Calculated properties

Q: What does ωB97M-V/SMD//B3LYP-D4 with no outer waters give for the aqueous conversion of [MoO2(C4H3O6)(OH)(H2O)]²⁻ (distorted octahedral, singlet, ligand bound by 1 alcohol O and 1 carboxyl O, protonated at alcohol O) to [MoO2(C4H3O6)(OH)]²⁻ (octahedral, singlet, ligand bound by 1 alcohol O and 2 carboxyl O, protonated at alcohol O) (balanced by liquid water; ligand, in any protonation state: L-tartrate) (remark: not checked against measurements)?
A: The change in standard Gibbs free energy at 25 °C is -10.8 kJ mol⁻¹.

Task: estimate the PBE0-D3(BJ)/SMD//B3LYP-D4 with no outer waters result for the aqueous conversion of [Ce(H3SiO4)(OH)(H2O)6]⁺ (square antiprismatic, doublet, ligand bound by 1 O, protonated at O ×3) to [Ce(H2SiO4)(H2O)7]⁺ (dodecahedral, doublet, ligand bound by 1 O, protonated at O ×2) (balanced by liquid water; ligand, in any protonation state: silicate) (remark: not checked against measurements).
Answer: change in standard Gibbs free energy at 25 °C 20.5 kJ mol⁻¹

Task: estimate the ωB97M-V/SMD//B3LYP-D4 with no outer waters result for the aqueous conversion of [Hg(C6H5N3)(OH)(H2O)2]⁺ (distorted seesaw, singlet, ligand bound by 1 ring N, protonated at ring N) to [Hg(C6H5N3)(OH)(H2O)]⁺ (T-shaped, singlet, ligand bound by 1 ring N, protonated at ring N) (balanced by liquid water; ligand, in any protonation state: benzotriazole) (remark: not checked against measurements).
Answer: change in standard Gibbs free energy at 25 °C -3.8 kJ mol⁻¹

Task: estimate the ωB97M-V/SMD//B3LYP-D4 with 12 explicit outer waters and a learned potential's vibrations result for the aqueous conversion of [GeCl4(OH)(H2O)]⁻ (octahedral, singlet) to [GeCl4(OH)]⁻ (trigonal bipyramidal, singlet) (balanced by liquid water) (remark: not checked against measurements; unsure by about 10 kJ/mol).
Answer: change in standard Gibbs free energy at 25 °C 6.0 kJ mol⁻¹